| Formula | Symmetry | Case | Method | Result |
|---|---|---|---|---|
| TlInSe | C2/m | - | DFT (LDA) | calculated band gap 0.00 eV |
| RuCuAl | Imma | +1% uniaxial strain along [001] | DFT-PBEsol | average DOS within approximately ±0.2 eV of the Fermi level 0.841 states/eV per atom; spin polarization near the Fermi level -16.43 %; largest atomic spin magnetic moment 0.456 μ_B; total energy per atom referenced to zero strain 0.928 meV per atom; uniaxial stress (tension positive) 2.480 GPa |